First-principles data

At the rigid-ion Morse (force field) level, MgNi2O3 (P-3m1) (-1% biaxial strain in the (0001) plane) shows an energy relative to the unstrained cell of 2.228 meV/atom and a mean in-plane stress, positive in tension of -3.897 GPa. At the DFT (LDA) level, In2Al2NAs3 (No. 6) (+1.2% uniaxial strain along [100]) shows a volume of 20.7 Å³/atom. At the DFT (PBEsol) level, SbBN2 (Pmmn) (at 4.5 GPa) shows a density of states within about 0.2 eV of the Fermi level of 0.287 states/eV per atom. At the DFT (PBE) level, YScSi2O7 (C2/c) (C2 order with 33% unlike pairs) shows an energy relative to the C2 order with 100% unlike pairs of 17.03 meV/atom.